Calculated properties

3C-SiC [No. 216], Si-site Zn (ZnSi), defect charge of -2 by r²SCAN + T-matrix (remark: not checked against measurements; the defect's scattering is probably a little low; a charged defect's resonance can depend on the cell's size) → minimum resonant phonon-scattering frequency, sharp or broad, from the phase shifts δ(ω) 5.5 THz
MgO [Fm-3m], Pt on Mg's site, neutral, 2 unpaired electrons by PBEsol (partly with r²SCAN force constants) + T-matrix (remark: not checked against measurements; leaves out scattering by the defect's spin or reorientation) → minimum resonant phonon-scattering frequency, sharp or broad, from the phase shifts δ(ω) 3.2 THz